DFT results

According to LAK on r2SCAN geometries, an O atom (neighbours Ga at 1.87 Å (which has 4 O), Ga at 1.93 Å (3 O), Zn at 2.10 Å (4 O); 2.94 Å from the defect) at an O vacancy (charge 0; the missing O was bonded to 2 Ga and 1 Zn; nearest metals Ga at 1.2 Å, Ga at 1.6 Å, Zn at 2.1 Å, Zn at 2.8 Å and Ga at 3.2 Å) in amorphous Ga-Zn-O with Ga:Zn = 1:1 (remark: such values missed their lab check; a learned potential made the glass) has a quadrupole coupling C_Q of ¹⁷O of 3.74 MHz and a field-gradient asymmetry η of 0.72.
According to optB88-vdW on rev-vdW-DF2 geometries, an ordered monolayer of the sulfonic acid C8H18O3S (R-SO3H → RSO3* + ½ H2, R = octyl) on bare Pt(111) surface (5 molecules per square nanometre, with 1 in the computational cell) (remark: not checked against measurements; includes a rearrangement of the surface) has a reaction energy per molecule (from the uncoated surface and the gas, negative if favourable) of -1.41 eV.
At the r²SCAN level, an extra Be atom in amorphous Ti35Al15N50 (relaxed from the largest voids, mean over sites) (remark: a learned potential made the glass) shows a magnetic moment of Be (at the easiest hop's saddle) of 0 μB and a distance from Be to its nearest atom (at the easiest hop's saddle) of 1.66 Å.
At the r²SCAN level, a Ga atom (bonded to 4 O; 3.72 Å from the defect) at interstitial H (charge -1; as H on metal; nearest metals Zn at 1.6 Å, Zn at 1.8 Å, Zn at 3.0 Å, Zn at 3.6 Å and Ga at 3.7 Å) in amorphous In-Ga-Zn oxide (In:Ga:Zn = 3:1:2) (remark: not checked against measurements; a learned potential made the glass; usually not the lowest form at this charge; includes a lasting rearrangement of the glass; without the cell's charged background, about 0.2 eV higher per unit of positive charge; with the core hole its sign may differ) shows an initial-state Ga 1s binding-energy shift (relative to its element's mean in the defect-free film) of -0.01 eV and an initial-state Ga 1s binding-energy shift (relative to the same atom without the defect) of -0.05 eV.
According to HSE06//r2SCAN+rVV10, the reaction HBr(g) → HBr(surface, split or whole) on initially bare amorphous Al2O3, after adsorbing 9.9 HBr per nm² (1.11 nm² cell) (remark: not checked against measurements; a rebuilt layer, which a real surface needn't reach; one patch of a glass that a learned potential made) has a mean reaction energy (from zero up to this coverage) of -0.95 eV and a mean reaction energy (from 7.2 per nm² up to this coverage) of -0.46 eV.
According to HISS, Fe_B in zinc-blende BAs (spin state with total moment 5 μB for defect charge 0 and 4 μB for defect charge -1) (remark: the spin is unsure; such values missed their lab check) has a relaxation energy (charge 0, from the geometry of charge -1) of 0.04 eV, a Huang Rhys factor (charge 0, from the geometry of charge -1) of 0.92, an effective phonon energy (charge 0, along the 0/-1 configuration coordinate) of 40 meV, a relaxation energy (charge -1, from the geometry of charge 0) of 0.04 eV, a Huang Rhys factor (charge -1, from the geometry of charge 0) of 0.91 and an effective phonon energy (charge -1, along the 0/-1 configuration coordinate) of 39 meV.
At the DD-PBE0 on HSE06 geometries level, Zn on Ga's site next to a vacancy of N in wurtzite GaN [P63mc] (charge +1, spin 1/2, about Cs symmetry, nucleus: Ga with 4 N at 1.93 to 1.98 Å, 3.07 Å from the atom with the most spin, mean of 2 alike) (remark: this charge is never the stable one; rough, as it's sensitive to the k-mesh; the isotropic part lacks core polarization) shows an isotropic ⁶⁹Ga hyperfine coupling a of 22.3 MHz and an axial ⁶⁹Ga hyperfine coupling b (A∥ = a + 2b) of 1.62 MHz.
According to r2SCAN+rVV10, the reaction O-H* + AlMe3 → O-AlMe2* + CH4 (first ligand exchange) on hydroxylated wurtzite-structure ZnO(101̄0) slab with 3.0 on-top OH, 3.0 bridging OH and 3.0 H₂O per nm² (in-plane supercell area 1.34 nm²) has a H-C distance at the transition state (a bond that the reaction forms) of 1.33 Å, a Al-O distance at the transition state (a bond that the reaction forms) of 1.82 Å, a O-H distance at the transition state (a bond that the reaction breaks) of 1.33 Å, a Al-C distance at the transition state (a bond that the reaction breaks) of 2.14 Å and a lower bound on the transition state's imaginary frequency of 914 cm-1.